First-principles data

amorphous multicomponent oxide with In, Ga and Zn cations in a mole ratio of 3:2:1, O atom (bonded to 2 In and 2 Zn; 3.32 Å from the defect) at interstitial H (charge -1; as H on metal; nearest metals In at 1.8 Å, In at 1.9 Å, Zn at 3.0 Å, In at 3.2 Å and Ga at 3.2 Å) by LAK on r2SCAN geometries (remark: such values missed their lab check; a learned potential made the glass; usually not the lowest form at this charge; includes a lasting rearrangement of the glass) → quadrupole coupling C_Q of ¹⁷O -2.35 MHz
amorphous InZnO_x (In/Zn = 5/1), O atom (bonded to 2 In and 2 Zn at 1.97 to 2.22 Å), defect-free, quenched sample 4 by r2SCAN with semicore states (remark: such values missed their lab check; a learned potential made the glass) → quadrupole coupling C_Q of ¹⁷O 3.10 MHz